Calculations on MoVSiGe3 (Cm, no. 8) with r²SCAN yield a density of states within about 0.4 eV of the Fermi energy of 0.335 states/eV per atom.
With r²SCAN, we obtain for PtCr (Pmma, no. 51) ((001) plane strained biaxially by -3%) a density of states within about 0.4 eV of the Fermi energy of 0.963 states/eV per atom, a highest spin magnetic moment among all atomic sites of 2.947 μB, an elastic strain energy of 28.70 meV/atom and a half-trace of the in-plane stress tensor (compression negative) of -11.24 GPa. In the lab, unstrained PtCr (CuAuI type, P4/mmm) shows an ordered moment of 2.24 μB (for Cr, 300 K, atomically ordered).
Calculations on Ir2InYO7 (Imma, no. 74) with BLYP yield a density of states within about 0.4 eV of the Fermi energy of 0.460 states/eV per atom.
With r²SCAN, we obtain for Co4NbTi2Ge4 (Immm, no. 71) ((010) plane strained biaxially by -0.75%) a density of states within about 0.4 eV of the Fermi energy of 0.662 states/eV per atom, an elastic strain energy of 1.758 meV/atom and a half-trace of the in-plane stress tensor (compression negative) of -2.776 GPa.
Calculations on AlGaCo4Ti2 (P4/mmm, no. 123) (ordered P4/mmm structure with 100% unlike-atom pairs) with MS-B86bl yield a density of states within about 0.4 eV of the Fermi energy of 0.364 states/eV per atom, a spin polarization near the Fermi level of 87.25 % and a highest spin magnetic moment among all atomic sites of 0.742 μB.
With PBEsol, we obtain for Cd3Pd4 (R-3, no. 148) (at the lattice parameters of Pd4In3) a density of states within about 0.4 eV of the Fermi energy of 0.380 states/eV per atom, an elastic constant C11 of 183.5 GPa, an elastic constant C12 of 97.34 GPa, an elastic constant C13 of 71.84 GPa, an elastic constant C33 of 220.6 GPa and an elastic constant C44 of 13.42 GPa.
With PBEsol, we obtain for Al7Rh2Pt5 (Cmmm, no. 65) a density of states within about 0.4 eV of the Fermi energy of 0.395 states/eV per atom.
With PBEsol, we obtain for Sr2Mn3Bi2O2 (I4/mmm) (no spin) a density of states within about 0.4 eV of the Fermi energy of 1.120 states/eV per atom.
Calculations on ordered PbGe0.25Si1.75 (P3m1, no. 156) with TASK (remark: doubtful: the cell's symmetry or starting geometry may have kept it from a lower structure) yield a density of states within about 0.4 eV of the Fermi energy of 0.360 states/eV per atom.
Calculations on Sc2Fe2CSn2 (C2/m, no. 12) (NM calculation) with LAK yield a density of states within about 0.4 eV of the Fermi energy of 0.697 states/eV per atom.
With MS-PBEl, we obtain for Ta3Co4Ge4 (Immm) a density of states within about 0.4 eV of the Fermi energy of 0.541 states/eV per atom.
Calculations on Ga2In5SbN8 (P3m1, no. 156) (at the lattice parameters of In5Ga2AlN8) with HSE06 yield a density of states within about 0.4 eV of the Fermi energy of 0.077 states/eV per atom.
With TM, we obtain for CrHf3Se8 (P-3m1, no. 164) a density of states within about 0.4 eV of the Fermi energy of 0.343 states/eV per atom, a spin polarization near the Fermi level of 40.01 % and a highest spin magnetic moment among all atomic sites of 2.801 μB.
Calculations on InCoSr (Pnma, no. 62) (at the lattice parameters of SrIrIn) with PBEsol yield a density of states within about 0.4 eV of the Fermi energy of 1.191 states/eV per atom, an isotropic shear modulus μ (Hill approximation) of 20.17 GPa, a Hill-averaged Young's modulus of 52.78 GPa, a ν (Hill average) of 0.308, a vL (polycrystal) of 3.410 km s⁻¹ and a transverse acoustic velocity vT in polycrystalline form of 1.796 km s⁻¹.
With PBEsol+SOC, we obtain for Cu2Cr (I4/mmm, no. 139) (at the lattice parameters of CrAu2) a density of states within about 0.4 eV of the Fermi energy of 0.582 states/eV per atom, a highest spin magnetic moment among all atomic sites of 3.508 μB and a max. abs. orbital moment on a single atom of 0.023 μB.
Calculations on Pd9CoMn2 (P4/mmm, no. 123) with r²SCAN yield a density of states within about 0.4 eV of the Fermi energy of 0.725 states/eV per atom, a spin polarization near the Fermi level of -39.76 % and a highest spin magnetic moment among all atomic sites of 4.192 μB.
With PBEsol, we obtain for V3Cr4 (R-3) a density of states within about 0.4 eV of the Fermi energy of 0.857 states/eV per atom.
Calculations on Nb4Ta3C2N5 (R3m, no. 160) (P = 12 GPa) with TASK yield a density of states within about 0.4 eV of the Fermi energy of 0.337 states/eV per atom.
Calculations on W2Ta12TiZr (Fm-3, no. 202) (+3% [110] uniaxial strain, lateral dimensions fixed) with PBEsol yield a density of states within about 0.4 eV of the Fermi energy of 1.023 states/eV per atom, an elastic strain energy of 12.42 meV/atom and a uniaxial stress σ (positive in tension) of 7.499 GPa.
Calculations on GaNiPt4 (Cmmm, no. 65) (collinear AFM, moments changing sign from one (010) plane to the next) with r²SCAN yield a density of states within about 0.4 eV of the Fermi energy of 0.644 states/eV per atom and a highest spin magnetic moment among all atomic sites of 0.817 μB.
With HSE06, we obtain for Fe13Ge3 (Pm-3m, no. 221) (ε_[111] = +3%, uniaxial) a density of states within about 0.4 eV of the Fermi energy of 0.303 states/eV per atom, a spin polarization near the Fermi level of -24.02 % and a highest spin magnetic moment among all atomic sites of 3.150 μB.
With optB88-vdW, we obtain for PtPdLaGe2 (F222, no. 22) (ordered I-4m2 structure) a density of states within about 0.4 eV of the Fermi energy of 0.628 states/eV per atom.
With PBEsol, we obtain for Lu2NO (R-3m, no. 166) a density of states within about 0.4 eV of the Fermi energy of 0.218 states/eV per atom.
Calculations on Pd4Fr8SbAs3 (Imm2, no. 44) with PBEsol yield a density of states within about 0.4 eV of the Fermi energy of 0.598 states/eV per atom.
Calculations on V2TiHfGe2 (Cmmm, no. 65) with r²SCAN yield a density of states within about 0.4 eV of the Fermi energy of 0.565 states/eV per atom and an energy relative to the ordered I4mm structure of 2.568 meV/atom.
With HSE06, we obtain for Zn2Ni4TiGe (Immm, no. 71) a density of states within about 0.4 eV of the Fermi energy of 0.323 states/eV per atom.
Calculations on Mn2RuBi3O9 (C2/m, no. 12) with r²SCAN yield a density of states within about 0.4 eV of the Fermi energy of 0.247 states/eV per atom, a spin polarization near the Fermi level of -5.22 % and a highest spin magnetic moment among all atomic sites of 3.788 μB.
Calculations on Co3GaAl2 (P4/mmm) with SCAN yield a density of states within about 0.4 eV of the Fermi energy of 0.494 states/eV per atom.
Calculations on VAu2 (Cmcm) with HSE06 (remark: doubtful: the cells may differ in a second way, such as a distortion that only some of them made, so their differences needn't come from the stated change) yield a density of states within about 0.4 eV of the Fermi energy of 0.317 states/eV per atom.
With rev-vdW-DF2, we obtain for Ta2Hf2S5Se3 (P3m1, no. 156) a density of states within about 0.4 eV of the Fermi energy of 0.353 states/eV per atom.
Calculations on SnMgCu2S3Se (Cc, no. 9) with optB88-vdW (remark: doubtful: the average over energy may be far from the value at the Fermi level itself, and can even change the other way) yield a density of states within about 0.4 eV of the Fermi energy of 0.284 states/eV per atom.
With PBEsol, we obtain for YCaSe2 (P4/mmm, no. 123) a density of states within about 0.4 eV of the Fermi energy of 0.291 states/eV per atom.